Task: estimate the r2SCAN+SOC result for a Cu dopant on a Pt site (Cu_{Pt}) (site 2 of 2) in MgScPt₄Si₂ [Amm2] (1 out of 12) (remark: doubtful: it includes the strain energy of another functional's geometry).
Answer: substitution energy 1.12 eV

Task: estimate the PET-OMat-S (machine-learned potential) result for a Zn dopant on a Cu site (Zn_{Cu}) in YCuF₆ [R3̄] (1 out of 4).
Answer: substitution energy -1.20 eV

Task: estimate the r2SCAN+rVV10+SOC result for an In dopant on a Sn site (In_{Sn}) (site 3 of 4) in SnGeTe₂ [Cm] (1 out of 12) (remark: doubtful: it includes the strain energy of another functional's geometry).
Answer: substitution energy -0.06 eV

Task: estimate the LDA result for Mo substituting for Hf in MgHfBi [I4/mmm] (1 in 10) (remark: doubtful: it includes the strain energy of another functional's geometry).
Answer: substitution energy 1.29 eV

Task: estimate the PET-MAD-S 1.6 (machine-learned potential) result for an In dopant on an Ag site (In_{Ag}) (site 1 of 3) in SrMg₂Ag₉ [C2/m] (1 out of 27).
Answer: substitution energy -0.23 eV

Q: What does PBEsol give for a Hg dopant on an Al site (Hg_{Al}) in NiAs-type aluminium arsenide (1 out of 18)?
A: The substitution energy is 1.58 eV.

Task: estimate the r2SCAN+SOC result for an Al dopant on a Ga site (Al_{Ga}) in Zr₃GaN₂ [P6₃/mmc] (1 out of 6) (remark: doubtful: it includes the strain energy of another functional's geometry).
Answer: substitution energy 0.25 eV

Task: estimate the HSE06 result for an Au dopant on a Cu site (Au_{Cu}) in 3R-YCuO₂ (1 out of 7).
Answer: substitution energy 0.82 eV